First-principles data

Compound & Space group & Method & Result \\
\hline
BaSr$_7$Mn$_2$Ti$_6$O$_{24}$ & #38 & r2SCAN+U & a-axis hole mass m$_h$,a 1.6 m_0; m$_h$* along c 2.1 m_0; hole effective mass along b 2.2 m_0 \\
C$_7$H$_6$Br$_2$N$_4$Zn & #14 & r2SCAN+rVV10 & m$_h$* along c 1.3 m_0 \\
La-Ag-Al compound La$_2$Ag$_3$Al$_5$ & #72 & r2SCAN & Fermi-level density of states 0.46 per eV per atom \\
Y-Sc-Al compound Y$_3$ScAl$_8$ & #160 & r2SCAN & worst-axis ρ$_{0λ}$ 18.4 ×10⁻¹⁶ Ω m² \\
Zn$_2$GeSiAs$_4$ & #121 & r2SCAN & average Bader volume of Zn 15.4 Å3; average Bader volume of Ge 19.6 Å3; average Bader volume of Si 14.7 Å3; average Bader volume of As 27.6 Å3 \\
V-Ni-Cu compound VNi$_{15}$Cu$_4$ & #123 & r2SCAN & heat of formation -0.01 eV per atom \\
Fe-Au-Zn compound FeAuZn & #129 & r2SCAN & heat of formation -0.07 eV per atom \\
vanadium oxide (VO$_2$) & #29 & HSE06 & largest unsigned sphere-projected magnetic moment among vanadium sites 0.81 Bohr magnetons \\
La-Ru-Ga compound La$_8$RuGa$_2$ & #12 & r2SCAN & optical reflectivity R at 450 nm 63 %; optical reflectivity R at 550 nm 61 %; optical reflectivity R at 633 nm 61 %; optical reflectivity R at 650 nm 62 % \\
ZrSn(BO$_3$)$_2$ & #148 & r2SCAN & average volume per atom 12.2 Å^3/atom \\
Tl2SrCuCl5 & Cmc21 & r2SCAN+rVV10 & band center ε_3p − E$_{VBM}$ of occupied Cl states -3.69 eV \\
monoclinic PrMn$_7$O$_{12}$ & - & r2SCAN+U & average Bader volume of Pr 15.4 Å3; average Bader volume of Mn 8.2 Å3; average Bader volume of O 11.4 Å3 \\
BaAu$_2$SiSe$_4$ & #23 & r2SCAN+rVV10 & modulus of rigidity 10.9 GPa; elastic modulus 29.6 GPa; Poisson ratio (ν) 0.36; volumetric mass density 6.74 g/cc; modulus of hydrostatic compression 32.9 GPa; universal elastic anisotropy (A$_U$) 2.3 \\
Y-Pt-Sn compound YPt$_2$Sn & #63 & r2SCAN & average Bader volume of Y 14.2 Å3; average Bader volume of Pt 23.9 Å3; average Bader volume of Sn 18.6 Å3 \\
Sr-La-Pd-Ag compound SrLaPdAg & #38 & r2SCAN & nearest-neighbour Pd–Ag distance 2.94 Å; nearest-neighbour La–Pd distance 3.12 Å; nearest-neighbour Sr–Ag distance 3.19 Å \\
calcium lead tin chloride (Ca$_2$PbSnCl$_8$) & #10 & r2SCAN+rVV10 shifted to the HSE06 gap & n at 589 nm along the indicatrix axis 36° from the crystallographic c axis 1.92; index of refraction at 36° to the a-axis for a wavelength of 589 nm 1.94; n$_b$(589 nm) 1.96 \\
cesium sodium arsenide (Cs$_2$NaAs) & #194 & r2SCAN & r2SCAN E$_g$ w/o SOC 0.75 eV \\
ordered In$_{0.5}$Al$_{0.5}$I$_2$ & #11 & r2SCAN+rVV10 & energy separation between the two highest valence bands 0.23 eV \\
cobalt palladium arsenide (CoPdAs$_6$) & #12 & r2SCAN & net magnetic moment μ 0.05 μB per atom \\
magnesium copper silicide (MgCu$_6$Si$_2$) & #123 & r2SCAN & smallest silicon–silicon separation d$_{min}$ 2.30 Å; nearest-neighbour Cu–Si distance 2.31 Å; smallest copper–copper separation d$_{min}$ 2.49 Å; nearest-neighbour Mg–Si distance 3.03 Å \\
Ni-Ru-Rh compound Ni$_2$RuRh$_5$ & #139 & r2SCAN & perceptual lightness L* 90; a* coordinate in CIELAB color space 0.00; b* 3; C*$_{ab}$ 3 \\
Na$_2$As$_2$Se$_5$ & #12 & HSE06 & calculated VBM–CBM gap 0.61 eV \\
bismuth tin fluoride (BiSnF$_7$) & #14 & r2SCAN & hole mass 6° off the bc-plane normal 0.52 m_0; hole effective mass along b 1.4 m_0; hole mass 6° off the c-axis 2.5 m_0 \\
MgZn2WO6 & R3 & r2SCAN & Zn 3d orbital occupancy per atom 9.9; band center ε_3d − E$_{VBM}$ of occupied Zn states -4.57 eV; W 5d orbital occupancy per atom 3.0; band center ε_5d − E$_{VBM}$ of occupied W states -4.76 eV; O 2p orbital occupancy per atom 5.1; band center ε_2p − E$_{VBM}$ of occupied O states -2.81 eV \\